Calculated properties

Calculations on Bi2Se2S in Pnma with PBE (remark: doubtful: it includes the strain energy of another functional's geometry) yield a ΔE_mix vs. Pnma Bi₂Se₃ and Pnma Bi₂S₃ of 11.73 meV atom⁻¹.